HSE06 predicts that Ba2Sr2MnFeWSbO12 [#77] has a calculated Eg of 1.78 eV.
HSE06 gives SiBr4 [#60] a calculated Eg of 5.39 eV.